{"compound": "monoclinic HgIrCl6", "space_group": "C2", "system": "sheet, thickness of 2 layers", "method": "rev-vdW-DF2", "near-EF spin polarization [%]": -30.55, "highest spin moment of any atom [Bohr magnetons]": 0.401}